DFT results

RPBE gives Pd at the Σ5 (001) twist grain boundary in fcc Cu (one solute atom per 0.64 nm²) (remark: the same calculation in r2SCAN missed its lab check) a ΔE$_{seg}$ for the most stable segregation site, bulk Cu substitutional reference (negative = attractive) of -0.23 eV.